First-principles data

SrTe3O8 [P42/m] was studied in r2SCAN+rVV10, where its net spin moment equals 0.00 μB per atom. Within r2SCANh, ordered ZnSn<sub>0.5</sub>Ge<sub>0.5</sub>N<sub>2</sub> [#82] is found to have a formation energy of -0.20 eV atom⁻¹. 2H-WS2 [P63/mmc] (temperature: 300) was studied in Boltzmann equation in r2SCAN+D4, where its mean phonon thermal conductivity κ<sub>ph</sub> at 300 K calculated using r2SCAN with van der Waals corrections equals 134.9 W/mK, its lowest directional κ<sub>L</sub> at 300 K (r2SCAN, phonon BTE) equals 2.97 W/mK, its max-to-min anisotropy ratio of the phonon thermal conductivity at 300 K from r²SCAN BTE calculations equals 67.52, its mean ratio of phonon line width to phonon frequency at 300 K (DFT-BTE, r2SCAN) equals 0.14 % and its relative coherence contribution to the lattice thermal conductivity at 300 K (BTE, r2SCAN) equals 0.02 %. As measured, it has a thermal conductivity of 53 W/(m K) (bilayer). Within r2SCAN with the gap of HSE06, with independent particles, gamma-bismuth triborate is found to have a maximum principal long-wavelength index of refraction of 2.01 and a WDD single-effective-oscillator energy E<sub>o</sub> of 9.2 eV. Nb1 S2 Tl2 [#194] was studied in r2SCAN, for the best-conducting or the mean polarisation (remark: above a zero of ε1 at 2.43 eV that is too damped to count), where its lowest plasmon energy (best-conducting or mean polarization) equals 4.08 eV. Within r2SCAN, Mg4O [R-3m] is found to have a calculated density of 2.21 g/cm3, an energy relative to competing phases of 196 meV atom⁻¹, a cohesive energy of 2.93 eV atom⁻¹ and a density of states at the Fermi energy of 0.29 per eV per atom. The (110) surface of YAg2Zn2GaTe2O12 [I41/acd] was studied in r2SCAN, where its specific surface energy equals 1.48 J/m2. Within r2SCAN+rVV10, As1 Ge1 Se1 [#52] is found to have a lattice thermal conductivity κ<sub>a</sub> at 300 K from r2SCAN BTE calculations of 4.77 W/mK, a lattice thermal conductivity along the b axis at 300 K (BTE, r2SCAN) of 5.24 W/mK, a phonon thermal conductivity along the c axis at 300 K from r2SCAN Boltzmann transport calculations of 0.79 W/mK, a phonon MFP at 50% of cumulative κ<sub>L</sub> at 300 K from the Boltzmann transport equation with r2SCAN of 46.9 nm, a lattice contribution to the thermal conductivity at 300 K (directional average, single isotope per element, r2SCAN + BTE) of 3.72 W/mK and a relative weight of four-phonon processes in the scattering of heat-conducting phonons at 300 K (r2SCAN Boltzmann transport) of 11.0 %. Within r2SCAN, SrB2O4 [Pccn] is found to have a formation energy of -2.90 eV atom⁻¹. Within r2SCAN, H1 P3 Si3 [#62] is found to have a shear elastic modulus of 22 GPa and a Young's modulus of 42 GPa. Cu1 Gd1 O2 [#194] (temperature: 300) was studied in Boltzmann equation in the hybrid HSE06 (remark: without scattering by spins), where its average lattice thermal conductivity at 300 K from the Boltzmann transport equation (HSE06) equals 19.99 W/mK and its lowest principal lattice thermal conductivity κ<sub>lat</sub> at T = 300 K with the HSE06 hybrid functional equals 17.9 W/mK. Al1 Ni4 Zn3 [#139] was studied in r2SCAN, where its cell volume per atom equals 11.6 Å³/atom. Within r2SCAN+rVV10, LiMg2Bi2 [C2/m] is found to have a calculated density of 5.83 g/cm3, an energy relative to competing phases of 95 meV atom⁻¹, a cohesive energy of 2.39 eV atom⁻¹ and a density of states at the Fermi energy of 0.12 per eV per atom. Within r2SCAN+rVV10, ReO3F [P2/c] is found to have a formation energy of -1.86 eV atom⁻¹. Within MPB, on r2SCAN with the gap of HSE06, Hf3 La2 O12 Y2 [#2] is found to have a lower wavelength bound of a waveguide's anomalous-dispersion regime of 551 nm. Ga2 Ge2 Hg1 Se2 Si4 [#164] was studied in HSE06 with spin-orbit coupling where it matters, at 300 K, where its n-type DOS effective mass m<sub>d</sub>* at the HSE06 level equals 0.60 m0.